DFT results

According to r2SCAN+rVV10, a C atom (in C7H9Ru; bonded to 3 H and C) of the adsorbed product of the step O-H* + Ru(EtCp)2 → O-Ru(EtCp)* + EtCpH on hydroxyl-covered monoclinic HfO₂(-111) with OH densities of 2.3 nm⁻² (terminal) and 2.3 nm⁻² (bridging) (adsorbed at a surface density of 0.76 × 10¹⁴ per cm²) (remark: the product may have lower forms) has a bond length C-H of 1.09 Å, a bond length C-C of 1.52 Å and a height above the adsorbate-free surface's top heavy atom of 2.2 Å.

According to HSE06, missing oxygen atom in amorphous In-Ga-Zn oxide with In, Ga and Zn in the atomic ratio 1:1:2 (162-atom cell, configuration 3) (remark: a learned potential made the glass; not checked against measurements) has a long-range migration barrier from the deepest site (charge +2) of 1.63 eV.

According to rev-vdW-DF2, Ru_Ti in the outermost atomic layer of Ti(0001) (remark: magnetic, but relaxed without spin) has a height of Ru above the clean surface's top atoms of -0.41 Å, a displacement of Ru from the lattice site of 0.70 Å, a distance from Ru to the nearest Ti of 2.45 Å, a Bader charge of Ru of -1.83 e and a largest displacement of a host atom of 0.24 Å.

According to PW6B95-D3(BJ)//ωB97X-D3(BJ), the reactant complex of the gas-phase oxidative addition NbCp(CO)3 + HCl → NbHCpCl(CO)3 (in the singlet electronic state) (remark: not checked against measurements) has an enthalpy at 298 K relative to the separated reactants of -52.4 kJ/mol.

According to r²SCAN, the Siᵢ defect in tetragonal zirconia in P4₂/nmc (remark: the guest may have taken a host atom's site) has a Bader charge of the Si atom (defect charge 0) of 2.08 e.

According to HISS, near-interfacial O_i defect in an a-SiO₂/a-InGaZnO₄ stack (0.4 Å into the amorphous InGaZnO4 from interface 2, bonded to 1 O + 1 Si at charge +1, bonded to 1 Si + 1 Zn at charge -2, Fermi level at the VBM of amorphous InGaZnO4, against O2 molecules) (remark: one site in one model; the defect moves or rebonds away from this site; not checked against measurements) has a formation energy (charge 0) of 1.08 eV and a formation energy (charge -1) of 3.71 eV.

At the HISS level, missing oxygen atom in amorphous In-Ga-Zn oxide with In, Ga and Zn in the atomic ratio 1:4:1 (model 5 (174 atoms/cell), Fermi level at E_C, reservoir ½O₂) (remark: a learned potential made the glass; not checked against measurements) shows a formation energy at the most stable site (charge +2) of 3.53 eV and a formation energy at the most stable site (charge 0) of 2.45 eV.

At the RPBE//r2SCAN+rVV10 level, the reaction O-H* + SiH2(NEt2)2 → O-SiH2(NEt2)* + HNEt2 (first ligand exchange) on SiO₂(101) surface (α-cristobalite) bearing 4.9 OH/nm² as single silanols (1.63 nm² slab cell) (remark: r2SCAN+rVV10 missed its lab check on barriers) shows an activation barrier (from the adsorbed state) of 0.53 eV, a transition-state energy (relative to the separated reactants) of 0.89 eV, a reverse barrier (from the adsorbed products) of 1.00 eV and an overall barrier (largest rise from any state to a later one, desorption included) of 0.89 eV.

According to ωB97M-V//r2SCAN+rVV10, F2 adsorbed on Ge(100)-(2×1), with one Cl on each dimer atom (coverage 0.78 per nm², reacted: split into 2 × F (on Ge), 1 F-F bond opened) (remark: not checked against measurements; other products may be lower) has a reactive adsorption energy from the gas (negative if exothermic) of -6.66 eV.

At the r2SCAN-D4//ωB97X-D3(BJ) level, the gas-phase dissociation Hf(NH2)(NMe2) → Hf(NH2) + NMe2 (remark: not checked against measurements) shows a bond dissociation energy at 0 K of 3.67 eV.

At the transition-state theory on optB88-vdW//r2SCAN+rVV10 level, bis(cyclopentadienyl)dihydridomolybdenum adsorbed on a full inhibitor layer of aniline (bound by aniline + OH* → C6H6N* + H2O; 4.5 per nm²), less one molecule per cell, on amorphous Al₂O₃ with 7.2 OH/nm² (1.11 nm² periodic slab, gas held at 10 Pa) (remark: not checked against measurements; one patch of a glass that a learned potential made; the slab has a lower form; with estimated vibrations) shows a log10 of the equilibrium fractional coverage by the intact molecule, ignoring reactions (250 °C) of -6.0.

At the PBE0-D3(BJ) level, gaseous PH2(CF3) shows a P-H distance (centre to ligand) of 1.417 Å, a P-C distance (centre to ligand) of 1.882 Å, an intrinsic atomic orbital charge on the central P of 0.16 e and a Bader charge on the central P of 1.55 e.

According to HSE06 on r2SCAN geometries, a Ga atom (bonded to 4 O; 3.66 Å from the defect) at an O vacancy holding one H (charge -1; as H on metal; the missing O was bonded to 1 In, 1 Ga and 2 Zn; nearest metals Zn at 1.4 Å, Ga at 1.6 Å, Zn at 2.3 Å, In at 2.4 Å and Ga at 3.4 Å) in amorphous In-Ga-Zn oxide (In:Ga:Zn = 1:3:2) (remark: such values missed their lab check; a learned potential made the glass; it may ionize in a larger cell; metals trap two of the electrons, and in HSE06 such forms are almost never as stable as charge +1) has a quadrupole coupling C_Q of ⁷¹Ga of 21.0 MHz.

According to HSE06 on r2SCAN geometries, an O atom (neighbours Zn at 1.96 Å (which has 4 O), Zn at 1.97 Å (4 O), Zn at 2.02 Å (5 O), Zn at 2.07 Å (5 O); 2.79 Å from the defect) at interstitial H (charge 0; as H on metal; nearest metals Zn at 1.7 Å, Zn at 1.8 Å, Zn at 2.5 Å, Zn at 2.8 Å and Zn at 2.8 Å) in amorphous ternary oxide containing indium and zinc in a mole ratio of 1 to 3 (remark: a learned potential made the glass; the structure isn't a minimum in HSE06; this form is never the stable one in HSE06) has an isotropic ¹⁷O hyperfine coupling of -13.5 MHz, a principal ¹⁷O hyperfine value (smallest in size) of -0.4 MHz, a principal ¹⁷O hyperfine value (middle in size) of -0.4 MHz and a principal ¹⁷O hyperfine value (largest in size) of -39.6 MHz.

According to r²SCAN, an In atom (neighbours O at 2.08, 2.08, 2.10 and 2.11 Å; nearest metal Zn at 3.23 Å; 4.71 Å from the defect) at an O vacancy (charge +1; the missing O was bonded to 1 In, 1 Ga and 1 Zn; nearest metals Ga at 1.7 Å, Zn at 1.9 Å, In at 2.1 Å, Zn at 3.3 Å and In at 3.4 Å) in amorphous In-Ga-Zn oxide (In:Ga:Zn = 2:1:2) (remark: a learned potential made the glass; this form is never the stable one in HSE06) has a net s spin on the atom (in its PAW sphere) of 0.004 electrons, a net p spin on the atom (in its PAW sphere) of 0.002 electrons and a net d spin on the atom (in its PAW sphere) of 0.001 electrons.

According to r2SCAN-D4//ωB97X-D3(BJ), the fragmentation of an isolated Co(SiCl₃)(CO)₃ molecule into Co(CO)₃⁻ and SiCl₃ upon electron attachment (remark: not checked against measurements; the double hybrid and the other functionals disagree) has a thermochemical threshold energy at 0 K of 0.30 eV.

At the B2GP-PLYP-D3(BJ)//ωB97X-D3(BJ) level, electron attachment to an isolated SiH(NSi₂H₆) molecule with dissociation into neutral SiH and the NSi₂H₆⁻ anion (remark: not checked against measurements) shows a thermochemical threshold energy at 0 K of 1.75 eV.

According to CCSD(T)//ωB97X-D3(BJ), the gas-phase dissociation Cu(NH2) → Cu + NH2 (remark: not checked against measurements) has a bond dissociation energy at 0 K of 2.65 eV.

At the r2SCAN+rVV10//rev-vdW-DF2 level, the reaction Ru(EtCp)(dmpd)* + O* → Ru(cyclo[C(CH2CH2)CHCHCHCH])(dmpd)* + OH* on Ru(10-11) (dmpd: 2,4-dimethylpentadienyl) (remark: this method puts whole depositions too far uphill) shows a reaction energy (each species adsorbed separately) of -3.24 eV.

At the ωB97X-D3(BJ) level, gaseous Ru(EtCp)(CO)2⁺ (singlet, rearranged, cation of: dicarbonyl(ethylcyclopentadienyl)ruthenium) shows a shortest Ru-C distance of 1.939 Å.

At the HSE06 ΔSCF on r2SCAN+rVV10 geometries level, a Si atom (in SiH3; bonded to 3 H, and to Si of the surface) of reacted SiH3Cl (split into SiH3 (on Si) and Cl (on Si)) on bare Si(100), with buckled dimers (p(2×2)) (coverage 0.85 per nm²) (remark: its lab check passed, but had no case like this; other products may be lower) shows a core-level Si 2p3/2 binding energy (from the vacuum level of the adsorbate-free surface, calibrated to one measured line) of 105.17 eV and a core-level Si 2p3/2 binding-energy shift (relative to the substrate's own line) of 0.88 eV.

According to r2SCAN-D4//PBE0-D3(BJ), the gas-phase reaction Fe(C5Me5)2 → Fe(C5Me5) + C5Me5 (remark: not checked against measurements; the functionals disagree widely) has a bond dissociation enthalpy at 298 K of 457.0 kJ/mol.

At the rev-vdW-DF2 level, the reaction SiN(C(CH3)(NCH3))(CH3)* → Me-amd* + Si* on Sc/Si-terminated ScSi(010) (axes c < a < b) (Me-amd: N,N'-dimethylacetamidinate) (remark: the program warned about an electronic state) shows a N-Si distance in the transition state (breaking bond) of 2.36 Å, a magnitude of the transition state's imaginary frequency (rigid slab) of 151 cm-1, a net Bader charge on the adsorbate in the transition state of -1.18 e and a zero-point correction to the forward barrier of -0.03 eV.

At the LDA level, perovskite-structured SrTiO₃ (-1% biaxially strained (110) film, C2/m structure, pseudo-cubic axes a ≤ b, single-domain fixed-strain response at 0 K) (remark: the same calculation in r2SCAN+rVV10 missed its lab check; functionals disagree on whether it's polar; omits the quantum motion that keeps real SrTiO3 non-polar) shows a permittivity between fields of ±1 MV/cm (normal to the film) of 201, a polarization induced by 1 MV/cm (normal to the film) of 17.68 μC/cm² and an energy density stored at 1 MV/cm (normal to the film) of 6.66 J/cm³.

According to r²SCAN, missing oxygen atom in amorphous In-Ga-Zn oxide with In, Ga and Zn in the atomic ratio 10:1:1 (E_F − E_CBM = 0, Δμ = 0 with respect to ½O₂) (remark: a learned potential made the glass; not checked against measurements) has a standard deviation over sites of the formation energy (charge +2) of 0.62 eV.

At the ωB97M-V/C-PCM//B3LYP-D4 level, the aqueous cleavage of the Si-N bond of Si(NH2)(OH)2-N(SiH3)2 (a cluster model of silicon nitride) by HF2⁻ (3 further explicit waters, etchant at 1 mol/L, associative path) (remark: this method missed its lab check) shows a Gibbs energy of the reactant complex relative to the separated reactants (25 °C) of 23.6 kJ/mol, a Gibbs energy of the first transition state relative to the separated reactants (Si-F forms, 25 °C) of 50.2 kJ/mol, a Gibbs energy of the first intermediate relative to the separated reactants (adduct, 25 °C) of -2.2 kJ/mol, a Gibbs energy of the second transition state relative to the separated reactants (Si-F forms, 25 °C) of 26.9 kJ/mol, a Gibbs energy of the second intermediate relative to the separated reactants (adduct, 25 °C) of -19.7 kJ/mol and a Gibbs energy of the third intermediate relative to the separated reactants (adduct, 25 °C) of 40.8 kJ/mol.

At the r2SCAN+rVV10 level, Hf₀.₅Zr₀.₅O₂ (T phase, P42/nmc symmetry) (no applied stress, one SQS realization with cell contents Hf₁₆Zr₁₆O₆₄) shows an effective coordination number of Hf of 6.6, a mean bond length of Hf of 2.140 Å, an effective coordination number of Zr of 6.7, a mean bond length of Zr of 2.154 Å, an effective coordination number of O of 3.3 and a mean bond length of O of 2.147 Å.

According to r2SCAN+rVV10, the removal of one surface atom as Ni(g) on nickel (111) surface, bare before adsorption, with 6.4 × 10¹⁴ Cl atoms/cm² adsorbed (lateral cell area of 0.62 nm²) (remark: not checked against measurements; an upper bound) has a removal energy (at the easiest site found, with any ligands taken from the surface) of 5.71 eV.

According to r2SCAN+rVV10, tetragonal (P42/nmc) HfO2 with Y on 12.5% of the cation sites, Ti on 6.25% of the cation sites and compensating vacancies on 3.12% of the O sites (stress-free, one quasi-random Hf26Y4Ti2O62 cell) (remark: the tetragonal cell is distorted, and is tetragonal only on average) has a mean Bader charge of Y of 2.26 e, a mean Bader charge of Hf of 2.73 e, a mean Bader charge of Ti of 2.34 e and a mean Bader charge of O of -1.37 e.

According to B3LYP-D4/C-PCM with no outer waters, [ZrCl₂(H₂O)₆]2+ (solvent: water) (CN 8 dodecahedron, mult. = 1) has a bond length from Zr to Cl of 2.474 Å, a shortest bond length from Zr to water of 2.241 Å and a longest bond length from Zr to water of 2.333 Å.

At the LAK on r2SCAN geometries level, an O atom (bonded to 2 In and 1 Ga; 3.57 Å from the defect) at an O vacancy (charge 0; the missing O was bonded to 2 In and 1 Ga; nearest metals Ga at 1.7 Å, In at 1.9 Å, In at 2.7 Å, In at 3.5 Å and In at 3.6 Å) in InGaZnO₄ in the amorphous state (remark: such values missed their lab check; a learned potential made the glass) shows a quadrupole coupling C_Q of ¹⁷O of 4.94 MHz.

At the ωB97M-V//ωB97X-D3(BJ) level, gaseous FeBr(CO)2 (name: bromodicarbonyliron) (remark: a ground state's spin is unsure) shows a ground-state spin multiplicity of 4.